{"formula": "trigonal AsGa3N2", "sg": "P3m1, trigonal", "case": "(10-10)-plane biaxial strain: -1%", "xc": "HSE06", "N(E) within ~0.4 eV of EF [states/eV per atom]": 0.053, "E_strain [meV per atom]": 2.505, "mean in-plane stress (negative in compression) [GPa]": -2.740}
{"formula": "tetragonal GaInS2", "sg": "I4/mcm, tetragonal", "xc": "HSE06", "N(E) within ~0.4 eV of EF [states/eV per atom]": 0.072}
{"formula": "tetragonal Br6NbV", "sg": "I4/mmm, tetragonal", "xc": "optB86b-vdW+SOC", "N(E) within ~0.4 eV of EF [states/eV per atom]": 0.681, "maximum local spin moment [μ_B]": 2.257, "largest magnitude of the atomic orbital moment μL [μ_B]": 0.141}
{"formula": "rhombohedral CdPd3", "sg": "R-3m, rhombohedral", "xc": "PBEsol", "N(E) within ~0.4 eV of EF [states/eV per atom]": 0.856, "maximum zone-centre phonon frequency ω_max of the modelled cell [cm-1]": 209.4}
{"formula": "trigonal Fe2O9PbSr3", "sg": "P-3m1, trigonal", "xc": "r2SCAN+rVV10", "N(E) within ~0.4 eV of EF [states/eV per atom]": 0.089, "electron spin polarization in an energy window around EF [%]": 86.87, "maximum local spin moment [μ_B]": 3.333}
{"formula": "monoclinic Li2MnScSe4", "sg": "P2/m, monoclinic", "xc": "r2SCAN", "N(E) within ~0.4 eV of EF [states/eV per atom]": 0.227, "electron spin polarization in an energy window around EF [%]": 92.96, "maximum local spin moment [μ_B]": 4.093}
{"formula": "orthorhombic Ni2RuW", "sg": "Cmmm, orthorhombic", "xc": "GAM", "N(E) within ~0.4 eV of EF [states/eV per atom]": 0.782}
{"formula": "zinc-blende BiGa", "sg": "F-43m, cubic", "xc": "HSE06", "N(E) within ~0.4 eV of EF [states/eV per atom]": 0.053}
{"formula": "cubic C2Pd", "sg": "Pa-3, cubic", "xc": "SCAN", "N(E) within ~0.4 eV of EF [states/eV per atom]": 0.311}
{"formula": "Mo3TiV2C6", "sg": "P3m1", "xc": "vdW-DF-C09", "N(E) within ~0.4 eV of EF [states/eV per atom]": 0.536}
{"formula": "monoclinic CaLa2Pt8Sr", "sg": "C2/m, monoclinic", "xc": "r2SCAN+SOC", "N(E) within ~0.4 eV of EF [states/eV per atom]": 0.568}
{"formula": "orthorhombic AsIn2O8W", "sg": "Cmmm, orthorhombic", "case": "lattice fixed to that of WIn2SbO8", "xc": "PBEsol", "N(E) within ~0.4 eV of EF [states/eV per atom]": 0.104}
{"formula": "cubic MnTl12", "sg": "Im-3, cubic", "xc": "PBEsol+SOC", "N(E) within ~0.4 eV of EF [states/eV per atom]": 0.541, "maximum local spin moment [μ_B]": 3.979, "largest magnitude of the atomic orbital moment μL [μ_B]": 0.021}
{"formula": "monoclinic Bi2S3SbSc6", "sg": "C2/m, monoclinic", "case": "under uniaxial strain of +1.6% in the [010] direction", "xc": "rMS-RPBEl", "N(E) within ~0.4 eV of EF [states/eV per atom]": 0.480, "E_strain [meV per atom]": 1.827, "longitudinal stress in uniaxial tension (+) or compression (−) [GPa]": 1.628}
{"formula": "orthorhombic Cu3Rh", "sg": "Immm, orthorhombic", "xc": "AM05", "N(E) within ~0.4 eV of EF [states/eV per atom]": 0.866}
{"formula": "tetragonal MnO4Sn2", "sg": "P4_2/mbc, tetragonal", "xc": "r2SCAN", "remark": "not the ground state", "N(E) within ~0.4 eV of EF [states/eV per atom]": 0.088, "electron spin polarization in an energy window around EF [%]": 55.51, "maximum local spin moment [μ_B]": 2.659}
{"formula": "orthorhombic AgInZr2", "sg": "Cmmm, orthorhombic", "xc": "HSE06", "N(E) within ~0.4 eV of EF [states/eV per atom]": 0.645}
{"formula": "trigonal S3Se5Sn3W", "sg": "P3m1, trigonal", "xc": "rSCAN", "N(E) within ~0.4 eV of EF [states/eV per atom]": 0.200}
{"formula": "triclinic Mg2O5SScW", "sg": "P1, triclinic", "xc": "r2SCAN", "N(E) within ~0.4 eV of EF [states/eV per atom]": 0.387, "maximum zone-centre phonon frequency ω_max of the modelled cell [cm-1]": 719.1, "ΔE_mix vs. R3 Mg2ScWO6 and R3 Mg2ScWS6 [meV per atom]": 78.76}
{"formula": "cubic Al4NiY3", "sg": "Im-3m, cubic", "xc": "r2SCAN", "N(E) within ~0.4 eV of EF [states/eV per atom]": 0.737}
{"formula": "CoSn2", "sg": "I4/mcm", "xc": "r2SCAN", "N(E) within ~0.4 eV of EF [states/eV per atom]": 0.509}
{"formula": "tetragonal CuMn2Pd3", "sg": "P4/mmm, tetragonal", "xc": "LDA", "N(E) within ~0.4 eV of EF [states/eV per atom]": 0.521, "maximum local spin moment [μ_B]": 3.427}
{"formula": "Ga6PN3Sb2", "sg": "Cm", "xc": "r2SCAN+SOC", "N(E) within ~0.4 eV of EF [states/eV per atom]": 0.202}
{"formula": "WAuSe4", "sg": "P2/m", "case": "on the lattice of CrAuSe4", "xc": "PBEsol", "N(E) within ~0.4 eV of EF [states/eV per atom]": 0.464, "maximum zone-centre phonon frequency ω_max of the modelled cell [cm-1]": 223.0}
{"formula": "orthorhombic SnTi3", "sg": "Cmcm, orthorhombic", "xc": "HISS", "N(E) within ~0.4 eV of EF [states/eV per atom]": 0.619}
{"formula": "ScFe", "sg": "Pm-3m", "xc": "PBEsol+SOC", "N(E) within ~0.4 eV of EF [states/eV per atom]": 1.430, "maximum local spin moment [μ_B]": 0.951, "largest magnitude of the atomic orbital moment μL [μ_B]": 0.056}
{"formula": "Ba2Sr2InGa3Al4", "sg": "I4mm", "case": "+3% shear strain between [110] and [001]", "xc": "PBEsol", "N(E) within ~0.4 eV of EF [states/eV per atom]": 0.367, "E_strain [meV per atom]": 1.856, "tangential stress [GPa]": 0.740}